Calculated properties

Task: estimate the GGA-PBEsol result for rhombohedral BaPbSSe (R3m, rhombohedral).
Answer: hole effective mass (harmonic mean over directions) 0.428 m_0

Task: estimate the GGA-PBEsol result for willemite-II silicon nitride (remark: doubtful).
Answer: hole effective mass (harmonic mean over directions) 1.319 m_0

Q: What does GGA-PBE give for monoclinic Mg₆Sb₃As (Cm, monoclinic) (remark: doubtful: the gap is so narrow that the bands may be inverted)?
A: The hole effective mass (harmonic mean over directions) is 0.142 m_0.

Task: estimate the PBE+D3(BJ) result for a two-dimensional crystal of monoclinic yttrium chloride (C2/m, monoclinic) (1L).
Answer: hole effective mass (harmonic mean over directions) 1.602 m_0

Task: estimate the GGA-PBE result for CsAg2Cl2Br (P21/m) (remark: doubtful).
Answer: hole effective mass (harmonic mean over directions) 1.845 m_0

Task: estimate the PBE+D3(BJ) result for monoclinic ZrSn₃Se₂S₆ (C2/m, monoclinic).
Answer: hole effective mass (harmonic mean over directions) 0.376 m_0 and energy of mixing ΔE_mix (reference states: ZrSn₃Se₈ and ZrSn₃S₈, both in space group P3̄m1) 7.334 meV per atom

Q: What does r²SCAN+rVV10 give for Pb4HfZrSn2O12 (Amm2)?
A: The hole effective mass (harmonic mean over directions) is 0.699 m_0.

Task: estimate the GGA-PBE result for triclinic HfZrTi₂S₈ (P1, triclinic).
Answer: hole effective mass (harmonic mean over directions) 0.399 m_0 and energy of mixing ΔE_mix (reference states: HfTiS₄ and ZrTiS₄, both in space group Pc) 0.024 meV per atom